| Crystal | Space group | Theory | Result |
|---|---|---|---|
| Al5AuTe8 | No. 111 | r2SCAN+rVV10 shifted to the HSE06 gap | refractive index at 589 nm (across c) 3.18; refractive index at 589 nm (along c) 3.32 |
| NpCrHgO6 | No. 15 | r2SCAN shifted to the HSE06 gap | refractive index at 589 nm (at 33° from c) 2.30; refractive index at 589 nm (along b) 2.84; refractive index at 589 nm (at 32° from a) 2.89 |
| Li3AsSe4 | No. 31 | r2SCAN shifted to the HSE06 gap | refractive index at 589 nm (along a) 2.42; refractive index at 589 nm (along b) 2.48; refractive index at 589 nm (along c) 2.45 |
| Ga6Ba2O11 | No. 58 | r2SCAN shifted to the HSE06 gap | refractive index at 589 nm (along a) 1.83; refractive index at 589 nm (along b) 1.84; refractive index at 589 nm (along c) 1.84 |
| C13H18O3 | No. 4 | r2SCAN+rVV10 shifted to the HSE06 gap | refractive index at 589 nm (along b) 1.63; refractive index at 589 nm (at 26° from c) 1.70; refractive index at 589 nm (at 33° from a) 1.77 |
| In3I2Cl | No. 139 | r2SCAN+rVV10 shifted to the HSE06 gap | refractive index at 589 nm (across c) 3.05; refractive index at 589 nm (along c) 2.96 |
| K3Ce2PrS6 | C2/m | r2SCAN+rVV10 shifted to the HSE06 gap | refractive index at 589 nm (perpendicular to the ab plane) 1.99; refractive index at 589 nm (along b) 2.11; refractive index at 589 nm (along a) 2.11 |
| SnIn2MnO6 | No. 146 | r2SCAN+U shifted to the HSE06 gap | refractive index at 589 nm (across c) 2.09; refractive index at 589 nm (along c) 2.05 |
| CsCrP2O2Se5 | P1 | r2SCAN+rVV10 shifted to the HSE06 gap | refractive index at 589 nm (at 21° from c) 2.45; refractive index at 589 nm (at 34° from b) 2.83; refractive index at 589 nm (at 42° from a) 3.60 |
| calcium ferrite | No. 63 | r2SCAN+U shifted to the HSE06 gap | refractive index at 589 nm (along a) 2.36; refractive index at 589 nm (along b) 2.30; refractive index at 589 nm (along c) 2.31 |
| V2MgO2F6 | No. 1 | r2SCAN+U shifted to the HSE06 gap | refractive index at 589 nm (nearly perpendicular to the ab plane) 1.55; refractive index at 589 nm (at 12° from b) 1.80; refractive index at 589 nm (at 15° from a) 1.94 |
| lithium nickel borate | No. 2 | r2SCAN+U shifted to the HSE06 gap | refractive index at 589 nm (at 54° from c) 1.72; refractive index at 589 nm (at 15° from b) 1.78; refractive index at 589 nm (at 32° from a) 1.80 |
| BiCa2At | No. 166 | r2SCAN shifted to the HSE06 gap with spin–orbit coupling | refractive index at 589 nm (across c) 3.36; refractive index at 589 nm (along c) 3.32 |
| SnBi4S7 | No. 164 | r2SCAN+rVV10 shifted to the HSE06 gap | refractive index at 589 nm (across c) 4.75; refractive index at 589 nm (along c) 3.94 |
| Rb3Sc3TiS8 | R-3m | r2SCAN+rVV10 shifted to the HSE06 gap | refractive index at 589 nm (across c) 3.05; refractive index at 589 nm (along c) 2.41 |
| YCaSe2F | No. 129 | r2SCAN shifted to the HSE06 gap | refractive index at 589 nm (across c) 2.44; refractive index at 589 nm (along c) 2.59 |
| Gd2Te4O11 | No. 15 | r2SCAN shifted to the HSE06 gap | refractive index at 589 nm (at 46° from c) 2.01; refractive index at 589 nm (along b) 2.15; refractive index at 589 nm (at 31° from a) 2.26 |
| Rb3Bi2NpTe6 | C2/m | r2SCAN+rVV10 shifted to the HSE06 gap | refractive index at 589 nm (perpendicular to the ab plane) 2.88; refractive index at 589 nm (nearly perpendicular to the ac plane) 3.30; refractive index at 589 nm (at 3° from a) 3.30 |
| Mo6HfErRb5O24 | No. 167 | r2SCAN shifted to the HSE06 gap | refractive index at 589 nm (across c) 1.88; refractive index at 589 nm (along c) 1.92 |
| V2TiNa2O6 | No. 12 | r2SCAN+U shifted to the HSE06 gap | refractive index at 589 nm (nearly perpendicular to the ab plane) 1.86; refractive index at 589 nm (at 7° from a) 2.16; refractive index at 589 nm (along b) 2.36 |
| C8H5NO5 | No. 14 | r2SCAN+rVV10 shifted to the HSE06 gap | refractive index at 589 nm (at 32° from c) 1.56; refractive index at 589 nm (along b) 2.12; refractive index at 589 nm (at 22° from a) 2.31 |
| cadmium metagermanate ilmenite | - | r2SCAN shifted to the HSE06 gap | refractive index at 589 nm (across c) 2.00; refractive index at 589 nm (along c) 2.02 |
| Cs3Mn2H9 | P63/mmc | r2SCAN shifted to the HSE06 gap | refractive index at 589 nm (across c) 1.77; refractive index at 589 nm (along c) 2.33 |
| C26H30N8NiS4 | P-1 | r2SCAN+rVV10 shifted to the HSE06 gap | refractive index at 589 nm (at 46° from c) 1.69; refractive index at 589 nm (at 34° from b) 2.09; refractive index at 589 nm (at 48° from c) 2.23 |